Calculated properties

- gas-phase dissociative ionization e⁻ + YCl2(SMe) → YCl2 + SMe⁺ (rearranged) + 2 e⁻: ωB97M-V//ωB97X-D3(BJ) (remark: not checked against measurements) thermochemical threshold energy at 0 K 11.63 eV
- gas-phase dissociative ionization e⁻ + NbPhCl4 → NbCl4⁺ + Ph + 2 e⁻: B2GP-PLYP-D3(BJ)//ωB97X-D3(BJ) (remark: not checked against measurements) thermochemical threshold energy at 0 K 9.99 eV
- gas-phase dissociative electron attachment e⁻ + Te(NH2)(NHtBu) → Te(NH2)⁻ + NHtBu: B2GP-PLYP-D3(BJ)//ωB97X-D3(BJ) (remark: not checked against measurements) thermochemical threshold energy at 0 K 0.64 eV
- gas-phase dissociative ionization e⁻ + MgCp(SiH3) → Mg(SiH3) + Cp⁺ + 2 e⁻: B2GP-PLYP-D3(BJ)//ωB97X-D3(BJ) (remark: not checked against measurements) thermochemical threshold energy at 0 K 11.84 eV
- gas-phase dissociative ionization e⁻ + YEt2(OH) → YEt2⁺ + OH + 2 e⁻: B2GP-PLYP-D3(BJ)//ωB97X-D3(BJ) (remark: not checked against measurements) thermochemical threshold energy at 0 K 10.68 eV
- neutral Cl-loss channel leading to rearranged TaCl2(OH)⁻ in gas-phase DEA to TaCl3(OH): ωB97M-V//ωB97X-D3(BJ) (remark: not checked against measurements) thermochemical threshold energy at 0 K 3.33 eV
- gas-phase dissociative ionization e⁻ + AlCl2(iPr-amd) → AlCl2 + iPr-amd⁺ (rearranged) + 2 e⁻, iPr-amd: N,N'-diisopropylacetamidinato: B2GP-PLYP-D3(BJ)//ωB97X-D3(BJ) (remark: not checked against measurements) thermochemical threshold energy at 0 K 10.97 eV
- gas-phase dissociative ionization e⁻ + Co(MeCp)(C4H6) → Co(C4H6)⁺ + MeCp + 2 e⁻, ligand: butadiene: ωB97M-V//ωB97X-D3(BJ) (remark: not checked against measurements) thermochemical threshold energy at 0 K 9.96 eV
- the gas-phase ion-pair formation e⁻ + SiCl3(NMe2) → SiCl3⁻ + NMe2⁺ (rearranged) + e⁻: PBE0-D3(BJ)//ωB97X-D3(BJ) (remark: not checked against measurements) thermochemical threshold energy at 0 K 7.04 eV
- gas-phase dissociative electron attachment e⁻ + Ru(MeCp)(NH2) → Ru(MeCp) + NH2⁻: CCSD(T)//ωB97X-D3(BJ) (remark: not checked against measurements; some of this molecule's thresholds have a large triples correction) thermochemical threshold energy at 0 K 3.44 eV
- gas-phase ion-pair formation e⁻ + CrO2H(OiPr) → CrO2H⁻ + OiPr⁺ (rearranged) + e⁻: CCSD(T)//ωB97X-D3(BJ) (remark: not checked against measurements; some of this molecule's thresholds have a large triples correction) thermochemical threshold energy at 0 K 6.97 eV
- the gas-phase dissociative electron attachment e⁻ + WCl5(NHtBu) → WCl4(NHtBu) + Cl⁻: ωB97M-V//ωB97X-D3(BJ) (remark: not checked against measurements; far from the other functionals) thermochemical threshold energy at 0 K -1.82 eV
- gas-phase dissociative ionization e⁻ + Pt(CO)3(py) → Pt(CO)2(py) + CO⁺ + 2 e⁻, py: pyridine: ωB97M-V//ωB97X-D3(BJ) (remark: not checked against measurements) thermochemical threshold energy at 0 K 14.85 eV
- gas-phase dissociative ionization e⁻ + Mg(EtCp)(OH) → Mg(OH)⁺ + EtCp + 2 e⁻: PBE0-D3(BJ)//ωB97X-D3(BJ) (remark: not checked against measurements) thermochemical threshold energy at 0 K 10.85 eV
- gas-phase dissociative electron attachment e⁻ + S(OH)(OtBu) → S(OH) + OtBu⁻: ωB97M-V//ωB97X-D3(BJ) (remark: not checked against measurements) thermochemical threshold energy at 0 K 1.05 eV
- gas-phase dissociative ionization e⁻ + Co(CO)(NO)(PMe3) → Co(NO)(PMe3)⁺ + CO + 2 e⁻: PBE0-D3(BJ)//ωB97X-D3(BJ) (remark: not checked against measurements; a ground state's spin is unsure) thermochemical threshold energy at 0 K 7.46 eV
- gas-phase dissociative electron attachment e⁻ + Ti(NMe2)3(SMe) → Ti(NMe2)2(SMe)⁻ + NMe2: PBE0-D3(BJ)//ωB97X-D3(BJ) (remark: not checked against measurements) thermochemical threshold energy at 0 K 2.73 eV
- gas-phase dissociative electron attachment e⁻ + As(OH)(OiPr)2 → As(OiPr)2 + OH⁻: ωB97M-V//ωB97X-D3(BJ) (remark: not checked against measurements) thermochemical threshold energy at 0 K 2.18 eV
- gas-phase dissociative ionization e⁻ + Co(tBu-dad)2 → Co(tBu-dad) + tBu-dad⁺ + 2 e⁻, tBu-dad: 1,4-di-tert-butyl-1,4-diazabutadiene: r²SCAN-D4//ωB97X-D3(BJ) (remark: not checked against measurements; a ground state's spin is unsure) thermochemical threshold energy at 0 K 11.62 eV
- the gas-phase dissociative electron attachment e⁻ + TaClBr4 → TaBr4⁻ + Cl: CCSD(T)//ωB97X-D3(BJ) (remark: not checked against measurements) thermochemical threshold energy at 0 K 1.37 eV
- gas-phase dissociative ionization e⁻ + NbF4(NHMe) → NbF4⁺ + NHMe + 2 e⁻: CCSD(T)//ωB97X-D3(BJ) (remark: not checked against measurements) thermochemical threshold energy at 0 K 11.63 eV
- gas-phase dissociative ionization e⁻ + TaCl4(OMe) → TaCl4⁺ + OCH3 + 2 e⁻: CCSD(T)//ωB97X-D3(BJ) (remark: not checked against measurements) thermochemical threshold energy at 0 K 11.31 eV
- the gas-phase dissociative ionization e⁻ + Hf(NMe2)2(OH) → Hf(NMe2)(OH) + NMe2⁺ (rearranged) + 2 e⁻: r²SCAN-D4//ωB97X-D3(BJ) (remark: not checked against measurements) thermochemical threshold energy at 0 K 9.99 eV
- the gas-phase ion-pair formation e⁻ + InF3(OMe2) → InF3⁻ + Me2O⁺ + e⁻: CCSD(T)//ωB97X-D3(BJ) (remark: not checked against measurements) thermochemical threshold energy at 0 K 8.72 eV
- the gas-phase dissociative electron attachment e⁻ + NiH(iPr-amd) → NiH + iPr-amd⁻, iPr-amd: N,N'-diisopropylacetamidinato: PBE0-D3(BJ)//ωB97X-D3(BJ) (remark: not checked against measurements) thermochemical threshold energy at 0 K 1.24 eV
- the gas-phase dissociative ionization e⁻ + Se(NEtMe)2 → Se(NEtMe) + NEtMe⁺ (rearranged) + 2 e⁻: r²SCAN-D4//ωB97X-D3(BJ) (remark: not checked against measurements) thermochemical threshold energy at 0 K 6.86 eV
- gas-phase ion-pair formation e⁻ + Bi(NMe2)2 → Bi(NMe2)⁻ + NMe2⁺ (rearranged) + e⁻: r²SCAN-D4//ωB97X-D3(BJ) (remark: not checked against measurements) thermochemical threshold energy at 0 K 6.25 eV
- gas-phase ion-pair formation e⁻ + VCl3(SMe) → VCl2(SMe)⁺ (rearranged) + Cl⁻ + e⁻: CCSD(T)//ωB97X-D3(BJ) (remark: not checked against measurements; some of this molecule's thresholds have a large triples correction) thermochemical threshold energy at 0 K 8.33 eV
- gas-phase dissociative electron attachment e⁻ + VH(vinyl)3 → VH(vinyl)2 + C2H3⁻: ωB97M-V//ωB97X-D3(BJ) (remark: not checked against measurements; unsure, as CCSD(T) disagrees) thermochemical threshold energy at 0 K 1.34 eV
- electron-impact ion-pair formation from gas-phase Ni(CO)3(PH3) producing Ni(CO)2(PH3)⁻ and CO⁺: CCSD(T)//ωB97X-D3(BJ) (remark: not checked against measurements; some of this molecule's thresholds have a large triples correction) thermochemical threshold energy at 0 K 14.79 eV
- gas-phase ion-pair formation e⁻ + Ta(NtBu)(NH2) → Ta(NH2)⁻ + NtBu⁺ (rearranged) + e⁻: CCSD(T)//ωB97X-D3(BJ) (remark: not checked against measurements; spin-contaminated) thermochemical threshold energy at 0 K 11.96 eV
- gas-phase dissociative ionization e⁻ + Mg(EtCp)F → MgF⁺ + EtCp + 2 e⁻: PBE0-D3(BJ)//ωB97X-D3(BJ) (remark: not checked against measurements) thermochemical threshold energy at 0 K 11.31 eV